{"formula": "isolated slab with 8 metal-atom layers built from bulk ferroelectric Pca21 Hf₀.₅Zr₀.₅O₂ in the (101) orientation", "case": "P ∥ c, alternating Hf/Zr planes, 1×2 cell, 1 OH⁻ (+ face) and 1 H⁺ (− face) adsorbed per 74 Å²", "xc": "r²SCAN+rVV10", "remark": "not checked against measurements; the bare film is only metastable; sensitive to the arrangement of H", "change in ionization potential relative to the bare film (from the bulk VBM, averaged over both surfaces) [eV]": -0.13}